We ran HSE06 (VASP, on a learned potential's structure, mesh: 2) on Sb migration along the Si⁰-Si³⁺-O path at the Si(001)/SiO2 interface under +0.4% strain (model B, entry 5, Si-Si bond length 2.34 Å, Si-O-Si bond angle 137°) and found that its energy change ΔE of the diffusion jump is 1.14 eV.

We ran HSE06 on the Si diffusion step in model E of non-crystalline SiO2 subjected to +1.5% strain (O-Si⁴⁺-O route around site 25, Si-O-Si bridges at 120° and 124°) and found that its energy change ΔE of the diffusion jump is 0.520 eV and its migration barrier is 1.63 eV.

We ran PET-MAD (a learned potential) on Pb hopping along Si⁰-Ge(for Si³⁺)-O at a Si(001)/SiO2 interface, model B (entry 4: Si-Si 2.36 Å, Si-O-Si 134°) at +2.5% strain and found that its energy change ΔE of the diffusion jump is -0.550 eV.

When P hopping along O-Si⁴⁺-CH2(for O) at a Si(111)/SiO2 interface, model A (around 36: Si-O-Si 159° and 132°) is calculated with PET-MAD (a learned potential, repeats: 2x2x1), the energy change ΔE of the diffusion jump is -0.190 eV.

When O hopping along O-Si⁴⁺-O in amorphous SiO2, model E (around 1: Si-O-Si 112° and 160°) is calculated with HSE06 (VASP, on relaxed structures, arrangements: 2, mesh: 1, repeats: 2x1x1), the energy change ΔE of the diffusion jump is -0.220 eV.

When the Si⁰→Si²⁺→O migration step of P in the Si(111)/SiO2 interface structure (entry 8 of model A, with Si–Si = 2.41 Å and ∠(Si–O–Si) = 130°) is calculated with HSE06 (CP2K, on relaxed structures), the energy change ΔE of the diffusion jump is 1.08 eV.

When the Si⁰→Si²⁺→O migration step of S in the Si(001)/SiO2 interface structure (entry 30 of model A, with Si–Si = 2.39 Å and ∠(Si–O–Si) = 141°) is calculated with HSE06, the energy change ΔE of the diffusion jump is 1.54 eV.

We ran HSE06 (VASP, on a learned potential's structure, spin orbit: False) on Ge hopping along Si⁴⁺-S(for O)-Si⁴⁺ in amorphous SiO2, model A (across 9: Si-O-Si 128°) at -3.9% strain and found that its energy change ΔE of the diffusion jump is 0.210 eV.

When nitrogen migrating across the O–Si(IV)–O unit around site 80 in SiO2 glass (model A, 138° and 171° Si–O–Si bridges) is calculated with HSE06 (VASP, on a learned potential's structure), the energy change ΔE of the diffusion jump is -0.380 eV.

When S hopping along Si⁴⁺-O-Al(for Si⁴⁺) in amorphous SiO2, model C (across 1: Si-O-Si 109°) at -2.1% strain with charge -1 is calculated with HSE06, the energy change ΔE of the diffusion jump is 0.130 eV.

When boron migrating in charge state +1 along Si⁰-Si²⁺-O (entry 52, with 2.36 Å Si-Si bond and 146° Si-O-Si angle) at the model E interface between (110) silicon and SiO2 is calculated with HSE06, the energy change ΔE of the diffusion jump is -1.34 eV.

When the Si⁰→Si²⁺→O migration step of Se in the Si(001)/SiO2 interface structure (entry 30 of model A, with Si–Si = 2.39 Å and ∠(Si–O–Si) = 141°) is calculated with HSE06 (VASP, on a learned potential's structure, mesh: 2), the energy change ΔE of the diffusion jump is 0.960 eV.